First-principles data

Si: the Si(001) surface with 1 Cl, 2 F and 1 H added, structure d5163c by PBEsol -> energy relative to the initial configuration -0.15 eV